Formula, Case, Theory, Remark, "ΔG‡(80 °C, largest rise from reactants or any earlier minimum, incl. off-path) [kJ/mol]", log10 of the Eyring rate constant per bond (s⁻¹) at 80 °C and 1 M etchant
oxidation of the SiGe model compound Ge(SiH3)F2–H at the Ge–H bond with HO2⁻ in aqueous solution, "3 further explicit waters, etchant at 1 mol/L, multistep oxidation", ωB97M-V/SMD//B3LYP-D4, "this method missed its lab check; the change with temperature is unreliable; probably too high, as this functional overestimates saddles with a long O-O bond; ωB97M-V's barriers for Ge and SiGe are far above those from measured etch rates", 125.3, -5.7